Calculated properties

Q: What does DFT-r2SCAN give for Pt₄Pd₃ (100) (space group Immm) (slab thickness = 4.1 Å)?
A: The mean nearest-neighbour (NN) spacing is 2.637 angstrom, the z_max − z_min of the slab's atomic positions is 2.684 angstrom and the minimum interatomic distance is 2.502 angstrom.

Task: estimate the MACE-MPA-0 (machine-learned potential) result for CaO₂ (010) (space group C2/c) (slab thickness = 8.9 Å).
Answer: specific surface energy 1.52 J/m²